- orthorhombic dysprosium aluminate(010) surface, against: CdTe: band alignment (HSE06, as a correction to r2SCAN+rVV10) (remark: about 0.4 eV less on a face of like energy; 4f levels left out) barrier for holes from CdTe by HSE06 at the most stable face 2.14 eV, limiting barrier from CdTe by HSE06 2.14 eV